Computed values

When MgIrRuCoC in Pmmm, #47 ((1+1) SL) is calculated with HSE06 (remark: doubtful: it includes the strain energy of another functional's geometry), the energy of formation is 0.0 eV per atom.
When PtAlIn in P4/nmm, #129 ((1+1) SL) is calculated with WC, the energy of formation is -0.7 eV per atom.
As measured, Cu2GeS3 (Cc) has a formation enthalpy of -226 kJ/mol (298 K, EMF). When copper germanium sulphide in Imm2, #44 is calculated with PBEsol, the energy of formation is -0.4 eV per atom.
We ran r²SCAN on Ir4GaSn2Pb in P-6m2, #187 ((2+2) SL) and found that its energy of formation is -0.1 eV per atom.
We ran SevenNet-0 (machine-learned potential) on Hf2O in P-3m1, #164 and found that its energy of formation is -1.9 eV per atom.
We ran RPA@PBEsol on Mn2CoSn in F-43m, #216 (remark: doubtful: it includes the strain energy of another functional's geometry) and found that its energy of formation is 0.0 eV per atom.
When HfZrN in P2/m is calculated with r²SCAN, the energy of formation is -1.4 eV per atom.
When ScCu2Ga3 in P6/mmm, #191 is calculated with PET-OMAD-S (machine-learned potential), the energy of formation is -0.3 eV per atom.
When ordered Zr0.5Ti0.5Te2 in P2/m, #10 is calculated with vdW-DF-C09 (remark: doubtful: it includes the strain energy of another functional's geometry), the energy of formation is -0.8 eV per atom.
We ran r2SCAN+D3(BJ)-ATM on Pt3Cu2 in R-3m, #166 and found that its energy of formation is 0.0 eV per atom.
We ran MS-B86bl on TiBrClI2 in Cmmm (2 + 2 superlattice) (remark: doubtful: it includes the strain energy of another functional's geometry) and found that its energy of formation is -1.0 eV per atom.
When EuCuSeF in P4/nmm, #129 is calculated with r²SCAN (remark: doubtful: it includes the strain energy of another functional's geometry), the energy of formation is -2.2 eV per atom.
We ran MACE-MPA-0 (machine-learned potential) on Zr2Ta2FeCo in P4212, #90 ((1+1) SL) and found that its energy of formation is -0.1 eV per atom.
We ran BLYP+D3(BJ) on perovskite potassium zinc trifluoride in Pm-3m, #221 (remark: doubtful: it includes the strain energy of another functional's geometry) and found that its energy of formation is -2.8 eV per atom.
When Sn2Ge2SeSTe2 in Pm, #6 is calculated with HSE06 (remark: doubtful: it includes the strain energy of another functional's geometry), the energy of formation is -0.2 eV per atom.
We ran HSE06 on InBAl4P2Sb4 in Pmm2 (1 + 1 superlattice) (remark: doubtful: it includes the strain energy of another functional's geometry) and found that its energy of formation is -0.1 eV per atom.